First-principles data

Task: estimate the r2SCAN meta-GGA result for CrFe₄Pt (#216).
Answer: net magnetization 1.10 T and spin polarization P at the Fermi energy -48 %

Task: estimate the r2SCAN meta-GGA result for FeSb₂ (#140).
Answer: net magnetization 0.50 T and spin polarization P at the Fermi energy -26 %

Q: What does r2SCAN meta-GGA give for Ca₂Ni₃RhSn₄ (#115)?
A: The net magnetization is 0.024 T and the spin polarization P at the Fermi energy is 9 %.

Q: What does r²SCAN+U give for Cs₃Mo₄O₄(PO₄)₃ (#1)?
A: The net magnetization is 0.091 T.

Q: What does r2SCAN meta-GGA give for Ca₂ScIrO₆ (#14)?
A: The net magnetization is 0.20 T and the spin polarization P at the Fermi energy is -100 %.

Q: What does r²SCAN+U give for MgCd₂NpO₆ (#14)?
A: The net magnetization is 0.095 T.

Task: estimate the r²SCAN+rVV10 result for VSbSe₃ (#62).
Answer: net magnetization 0.20 T

Q: What does r²SCAN+U give for W2O5 (Cmmm)?
A: The net magnetization is 0.25 T and the spin polarization P at the Fermi energy is 98 %.